Simulation summary

r2SCAN+rVV10 predicts that NiWF6 in R-3, No. 148 has a formation enthalpy of -2.5 eV per atom.
HSE06 predicts that CaMgAl in P4/nmm, No. 129 (under 2 GPa) has a V/N of 25 Å³ per atom.
GGA-PBEsol predicts that IrPtSi2 in Pmc2_1, No. 26 has a softest optical mode frequency at q = 0 (negative if unstable) of 63.01 cm^-1, an electron-phonon coupling constant λ of 0.293 and a 300 K electron mean free path of 10.45 nm.
MS-PBEl predicts that Ti2NbW3N6 in R3 has a near-Fermi-level density of states (DOS, window half-width ≈ 0.4 eV) of 0.325 states/eV per atom.
MS0 gives Ti2Ga3B in Imm2, No. 44 (remark: doubtful: it includes the strain energy of another functional's geometry) a formation enthalpy of -0.2 eV per atom.
Measurements on InN (P63mc) find an electron mobility of 3100 cm²/(V s) (300 K, Hall mobility, relatively pure samples), an electron mobility of 3200 cm²/(V s) (wurtzite, 298 K, low doping) and a hole mobility of 30 cm²/(V s) (wurtzite, 300 K). PBEsol on HSE06 bands + SOC predicts that wurtzite InN has an electron mobility (directional average, 300 K) of 6073 cm² V⁻¹ s⁻¹, an electron mobility (⊥ c, 300 K) of 6246 cm² V⁻¹ s⁻¹, a c-axis component of the electron mobility tensor at room temperature of 5727 cm² V⁻¹ s⁻¹, a longitudinal electron mobility (parallel to stress, 300 K) of 6246 cm² V⁻¹ s⁻¹, a mean electron mobility transverse to the applied stress at room temperature of 5986 cm² V⁻¹ s⁻¹ and an orientation-averaged mobility of holes at room temperature of 54.29 cm² V⁻¹ s⁻¹.
optB88-vdW predicts that In7P5Sb2 in R3m, No. 160 (remark: doubtful: it includes the strain energy of another functional's geometry) has a formation enthalpy of -0.1 eV per atom.
PET-OMAD-S (machine-learned potential) gives ZrV3CN3 in Amm2, No. 38 a V/N of 9 Å³ per atom.
r²SCAN gives ordered Mo0.75W0.25 in Pm-3n, No. 223 (constrained to the Ta3W lattice) a bulk resistivity at room temperature of 27 uOhm cm.
HSE06 gives LaAgPt2Tl2 in Cccm, No. 66 a V/N of 22 Å³ per atom.
vdW-DF gives HfSn2S6 in R-3, No. 148 (remark: without LO-TO splitting) a highest phonon wavenumber at q = 0 (without LO–TO splitting) of 309 cm^-1.
HSE06 gives WPtCu in P4/nmm (-1% biaxial strain in the (110) plane) a near-Fermi-level density of states (DOS, window half-width ≈ 0.2 eV) of 0.331 states/eV per atom, a ΔE vs. the undeformed cell of 2.498 meV atom⁻¹ and a ⟨σ∥⟩ (tension positive) of -2.886 GPa.
GGA-PBEsol gives NbW in Cmmm a near-Fermi-level density of states (DOS, window half-width ≈ 0.2 eV) of 0.612 states/eV per atom, an average electron speed at the Fermi level of 7.636 10⁵ m/s, an isotropically averaged Drude plasma energy of 8.176 eV and a direction-averaged ρλ of 6.714 10⁻¹⁶ Ω m².
PBEsol+DMFT gives WC-type NbN in P-6m2, No. 187 a largest long-lived d-shell local moment in the paramagnetic state of 0.048 μ_B, an instantaneous d-shell moment (maximum over sites) of 1.567 μ_B and a mass enhancement factor of 1.072.
r2SCAN+D3(BJ) predicts that ZrSn3Se8 in P2/m, No. 10 has a density of 5.696 g/cm3, a mean distance to the closest neighbouring atom of 2.700 Å, an a of 6.646 Å, a cell parameter along the b axis of 3.810 Å, a c-axis length of 12.42 Å and a lattice parameter β (conventional cell) of 90.96 degrees.
HSE06+D3 predicts that ZrCl4 in I-42m, No. 121 (under 8 GPa) has a change in cell volume of -34.40 %.